DFT results

Formula & Space group & Functional & Result \\
\hline
orthorhombic Sc$_{2}$In$_{3}$ & Fdd2, no. 43 & DFT (r2SCAN) & shear modulus G 34.5 GPa; Young's modulus 89.0 GPa; Poisson ratio 0.29; ρ 6.29 g cm⁻³; inverse volume compressibility 70.2 GPa; elastic anisotropy index Aᵁ 0.57 \\
CrMo2Se2S4 & R3m & r2SCAN+rVV10 & zz component of the Cr electric-field-gradient tensor in its principal axis system -3.80 ×10²¹ V/m²; asymmetry parameter of the electric field gradient at Cr 0.75; magnitude of C$_{Q}$(Cr) 13.8 MHz; highest NQR transition frequency for Cr 7.51 MHz \\
Sb2Se2S & R3m & r2SCAN+rVV10 & VB1–VB2 splitting 0.94 eV \\
Sc5Ga5Al2 & C2/m & DFT (r2SCAN) & bulk modulus K 84 GPa \\
CaNi2Sb & R-3m & DFT (r2SCAN) & wavelength of the dip in reflectivity 520 nm; reflectance R(λ$_{dip}$) 39 % \\
C18H28CuF2N4O6 & P-1 & r2SCAN+rVV10 & C 2p electron count per atom (filled states) 2.6; centroid of the occupied C 2p PDOS (E$_{VBM}$ = 0) -6.01 eV; O 2p electron count per atom (filled states) 4.8; centroid of the occupied O 2p PDOS (E$_{VBM}$ = 0) -4.25 eV; F 2p electron count per atom (filled states) 5.0; centroid of the occupied F 2p PDOS (E$_{VBM}$ = 0) -7.07 eV \\
monoclinic Sr$_{2}$PdZrO$_{6}$ & P2$_{1}$/c, no. 14 & DFT (r2SCAN) & nearest-neighbour Pd–O distance 1.99 angstrom; nearest-neighbour Zr–O distance 2.07 angstrom; nearest-neighbour Sr–O distance 2.55 angstrom \\
trigonal Ca$_{3}$YAl$_{8}$ & P3m1, no. 156 & DFT (r2SCAN) & Y 4d electron count per atom (filled states) 2.3; occupied Y 4d band centre relative to E$_{F}$ -1.86 eV; Al 3p electron count per atom (filled states) 2.5; occupied Al 3p band centre relative to E$_{F}$ -2.91 eV \\